| Compound | Symmetry | Method | Magnetic moment per atom [μ_B/atom] |
|---|---|---|---|
| cesium copper magnesium selenide (CsCuMg2Se3) | P4_2/mmc | r²SCAN+rVV10 | 0.00 |